Computed values

formula & symmetry & case & functional & remark & result & experiment \\
\hline
BiSbSeTe2 & R3m & +1.2% uniaxial strain along [0001] & PBE+D3(BJ) & doubtful: the gap is so narrow that the bands may be crossed or inverted & calculated Eg^dir 0.144 eV & - \\
AgCl2Na & R-3m & - & PET-MAD-S 1.6 (machine-learned potential) & - & ΔHf -1.37 eV/atom & - \\
ordered AgGa0.5Al0.5S2 & I-4 & - & MACE-MPA-0 (machine-learned potential) & - & ΔHf -0.65 eV/atom & - \\
ordered Mg0.5Zn0.5SiO3 & R3 & - & HSE06@PBE & - & calculated Eg^dir 7.104 eV & - \\
ordered Si0.5Ge0.25Sn0.25 & Pmm2 & -1.6% (001) biaxial strain & GFN1-xTB (tight binding) & - & elastic strain energy 3.476 meV per atom; ⟨σ∥⟩ (tension positive) -1.507 GPa & - \\
AuCoSe4 & P2_1/c & -2% (001) biaxial strain & PET-MAD-S 1.6 (machine-learned potential) & - & atomic volume 19.1 Å^3/atom & - \\
ordered Ge0.75Si0.25O2 & P2 & +1% biaxial strain parallel to (001), zero out-of-plane strain & GLLB-SC & - & calculated Eg^dir 4.497 eV & - \\
Bi2Al4O9 & Pbam & +2% biaxial strain in the (001) plane, other dimensions held & PBE+D3(BJ) & - & calculated Eg^dir 2.849 eV & - \\
defect chalcopyrite CdGa2Te4 & - & +3.6% (001) biaxial strain & DFT-PBEsol & - & lattice parameter a 6.312 Å; unit-cell parameter c 11.32 Å; mass per unit volume 5.614 g cm⁻³; average nearest-neighbour interatomic distance 2.670 Å; smallest first-neighbour distance of gallium 2.642 Å; largest Ga–ligand distance in the first coordination shell 2.646 Å & unstrained CdGa2Te4 (I-4): a = 6.081, c = 11.79 Å; unstrained CdGa2Te4 (defect chalcopyrite, I-4): density 5.77 g/cm³ \\
Ge5C & P3m1 & - & LAK & - & ΔHf 0.46 eV/atom & - \\
ordered ZnSe0.2Te0.8 & C2/m & - & PET-OMAD-S (machine-learned potential) & - & B0 59 GPa & - \\
Co & Cmcm & - & DFT-PBEsol & - & mass per unit volume 8.901 g cm⁻³; average nearest-neighbour interatomic distance 2.369 Å; lattice parameter a 2.425 Å; cell length b 7.491 Å; unit-cell parameter c 2.421 Å; closest interatomic contact involving cobalt 2.369 Å & Co (hexagonal, P63/mmc): density 8.89 g/cm³ (293 K) \\
As6Ga5In & P31m & - & HSE06@PBE & - & calculated Eg^dir 0.946 eV & - \\
Ir2RuPtSi8 & Pmm2 & - & DFT-PBE & - & atomic volume 15.7 Å^3/atom & - \\
BNO2 & - & two-dimensional crystal, uniaxial strain of +1% in the sheet plane, transverse to the shortest primitive vector, no Poisson relaxation & PBE0@PBE & doubtful & electron affinity χ 5.82 eV & - \\
CrO6Pb2Ti & P4/mmm & - & DFT (LDA) & - & mean density of states in a window of roughly ±0.2 eV centred on EF 0.302 states/eV per atom; spin polarization P close to the Fermi level 91.01 %; largest local magnetic moment (spin contribution) 1.743 μ_B & - \\
F6KSb & P4_2/mcm & at 5 GPa & DFT-PBEsol & - & calculated band gap Eg 5.16 eV & - \\
ordered ScInSe0.5S1.5Te & - & two-dimensional crystal & DFT-PBEsol & - & average nearest-neighbour interatomic distance 2.620 Å; thickness excluding van der Waals radii 6.646 Å; lattice parameter a 7.834 Å; cell length b 13.57 Å & - \\
AgCs2I6Sb & P4/mmm & -1.5% [110] uniaxial strain & MACE-MPA-0 (machine-learned potential) & - & elastic strain energy 0.597 meV per atom; σ (uniaxial, tension positive) -0.278 GPa & - \\
N2SnTi4Zn & P-6m2 & +1% biaxial strain parallel to (0001), zero out-of-plane strain & optB86b-vdW & - & mean density of states in a window of roughly ±0.2 eV centred on EF 0.614 states/eV per atom; elastic strain energy 2.607 meV per atom; ⟨σ∥⟩ (tension positive) 3.207 GPa & - \\
VTaO4 & Cmc21 & - & DFT-r2SCAN & - & largest local magnetic moment (spin contribution) 1.914 μ_B & - \\
Ti3Ir3Ge2Si & P3 & - & DFT-PBE & - & ΔHf -0.78 eV/atom & - \\
GeSi3O8 & P3 & at 1.5 GPa & DFT-r2SCAN & - & calculated band gap Eg 5.51 eV & - \\
Al2BiLaO6 & I-42m & - & DFT-PBEsol & doubtful & hole effective mass (harmonic mean over directions) 1.311 mₑ & - \\